| compound | symmetry | system | method | remark | result |
|---|---|---|---|---|---|
| m-ZrO$_2$ | - | carbon interstitial, defect charge +2, C1 point symmetry | r2SCAN meta-GGA | - | mean distance from C to 2 O neighbours (for the defect's C) 1.316 Å; net spin moment 0 μB |
| monoclinic Ga$_2$O$_3$ | - | magnesium replacing gallium adjacent to carbon replacing oxygen, net charge +2, Ga and O sites with coordination numbers 6 and 3 respectively, defect symmetry C1 | PBEsol at r²SCAN's lattice | - | mean distance from C to 2 O neighbours (for the defect's C) 1.388 Å |
| alpha-quartz SiO$_2$ | P3$_2$21 | copper interstitial adjacent to carbon replacing silicon, defect charge +1, C2 point symmetry | r2SCAN meta-GGA | the structure may be metastable in r2SCAN | mean distance from C to 2 O neighbours (for the defect's C) 1.356 Å; net spin moment 0 μB |
| monoclinic HfO$_2$ | - | scandium replacing hafnium adjacent to carbon replacing oxygen, defect charge +3, O site with CN = 3, C1 point symmetry | r2SCAN meta-GGA | - | mean distance from C to 2 O neighbours (for the defect's C) 1.335 Å; net spin moment 0 μB |
| α-Al$_2$O$_3$ | - | magnesium replacing aluminum adjacent to carbon replacing oxygen, defect charge +1, C1 point symmetry | PBEsol at r²SCAN's lattice | - | mean distance from C to 2 O neighbours (for the defect's C) 1.550 Å; bond length Mg-O (the shortest at the defect) 1.870 Å |